DFT results

- cubic VFeRuAl [F-43m], temperature: 300: Boltzmann equation in PET-MAD, on a structure that the potential relaxed and DFT didn't mode-averaged relative phonon linewidth ⟨Γ/ω⟩ (MLFF + BTE, 300 K) 0.31 %, off-diagonal share of the lattice thermal conductivity at room temperature in an MLIP-based BTE calculation 0.29 %, four-phonon scattering rate normalized to the total rate for heat-carrying phonons at room temperature (BTE with MLP force constants) 4.3 %, thermal-conductivity-weighted median phonon mean free path at room temperature from the BTE with a machine-learning interatomic potential 68.0 nm
- orthorhombic Rb6Cu3MnTa2Se4S8 [Fddd], temperature: 300: Boltzmann equation in PET-OMat, on a structure that the potential relaxed and DFT didn't mode-averaged relative phonon linewidth ⟨Γ/ω⟩ (MLFF + BTE, 300 K) 6.60 %, off-diagonal share of the lattice thermal conductivity at room temperature in an MLIP-based BTE calculation 48.45 %, four-phonon scattering rate normalized to the total rate for heat-carrying phonons at room temperature (BTE with MLP force constants) 15.9 %, thermal-conductivity-weighted median phonon mean free path at room temperature from the BTE with a machine-learning interatomic potential 6.4 nm